formula, space group, system, theory, remark, result, measured
SrLaGa4, I-4m2, -, DFT-r2SCAN, -, "N(E) within ~0.2 eV of EF 0.669 states/eV per atom; orientationally averaged unscreened plasma frequency 3.426 eV; ωp (basal plane) 3.597 eV; intraband plasma energy for polarisation parallel to the c axis 3.054 eV; bulk resistivity × MFP, directional mean 18.73 10⁻¹⁶ Ω m²; product of resistivity and electron mean free path in the ab plane 16.31 10⁻¹⁶ Ω m²", -
CsLi2Sb, Pmmn, -, DFT-r2SCAN, -, formation enthalpy -0.71 eV/atom, -
KN3, P4/mmm, -, WC, -, formation enthalpy -0.17 eV/atom, KN3 (I4/mcm): formation enthalpy = -1.4 kJ/mol (298 K)
Ba3SrLi3AgAs4, Cm, -, DFT-r2SCAN, -, formation enthalpy -1.13 eV/atom, -
CaBi2ZrO6, R-3, -, DFT-PBEsol, -, ρ 7.101 g/cm^3; avg. NN distance rNN 2.176 angstrom; a-axis lattice constant 6.017 angstrom; length of lattice vector c 14.44 angstrom; mean distance between the bismuth site and the 3 closest atoms 2.341 angstrom, -
TiNi2, Fd-3m, -0.8% uniaxial strain along [001], EAM (force field), -, E_strained − E_unstrained 0.388 meV/atom; stress along the uniaxial loading direction (positive for tension) -1.218 GPa, -
Ca3InN, Pm-3m, -, SevenNet-l3i5 (machine-learned potential), -, formation enthalpy -0.68 eV/atom, -
chalcopyrite MgSnP2, -, under uniaxial strain of +1.2% in the [110] direction, HLE16, -, computed lowest direct bandgap 1.706 eV, -
MgHg2ZnSe4, R3m, -, HISS, without LO-TO splitting, maximum zone-center phonon frequency (no LO-TO splitting) 306 1/cm, -
Cu2CdGeTe2Se2, C2, -, DFT-r2SCAN, -, formation enthalpy -0.31 eV/atom, -
CsRb3Pt2H4, Amm2, -, DFT-PBEsol, -, "speed of sound (shear waves, polycrystal) 1.181 km/s; elastic Debye temperature θD 137.8 K", -
Au2CdI4, P-42m, on the lattice of Ag2CdI4, DFT-HSE06, without LO-TO splitting, maximum zone-center phonon frequency (no LO-TO splitting) 133 1/cm, -
ZrAuHg4, P6/mmm, -, DFT-r2SCAN, -, ρ 14.36 g/cm^3; avg. NN distance rNN 2.900 angstrom; a-axis lattice constant 4.832 angstrom; length of lattice vector c 6.239 angstrom; mean distance between the mercury site and the 3 closest atoms 2.790 angstrom, -
Ag2TeS, Cmc21, -, DFT-PBEsol, -, formation enthalpy 0.01 eV/atom, -
lautite (CuAsS), Pnma, -, DFT-PBEsol, -, bulk modulus K 79 GPa, -
In5P4Sb, I-4, -, DFT-PBEsol, -, lowest zone-center optical phonon frequency (negative if imaginary) 59.79 1/cm, -
SrCa5Se6, C2/m, -, DFT-PBEsol, -, bulk modulus K 51 GPa, -
Sr2CaNi3Si6, C2/m, -, SevenNet-0 (machine-learned potential), -, volume per atom 18.6 Å3/atom, -
AlGa3Se4, C2, -, DFT-r2SCAN, -, lowest zone-center optical phonon frequency (negative if imaginary) -102.0 1/cm; average high-frequency dielectric constant 8.931; long-wavelength index of refraction (isotropic average) 2.989, -
ScGaN2, Cm, under uniaxial strain of -1% in the [010] direction, DFT-HSE06, -, computed electronic band gap 3.09 eV, -
Cs2SrMnI4Br2, I4/mmm, -, DFT-HSE06, -, formation enthalpy -1.70 eV/atom, -
HgP2, Pna21, -, PET-OMat-S (machine-learned potential), -, bulk modulus K 54 GPa, -
HfSnS4, P-3m1, "(0001) in-plane biaxial strain of +1.5%, no out-of-plane cell relaxation", r²SCAN+D3(BJ), -, avg. NN distance rNN 2.565 angstrom; minimum first-shell coordination distance d_min of Sn 2.579 angstrom; longest center-to-vertex distance in the Sn coordination polyhedron 2.579 angstrom, -
BaCu2BP, I4mm, -, DFT-HSE06, without LO-TO splitting, maximum zone-center phonon frequency (no LO-TO splitting) 416 1/cm, -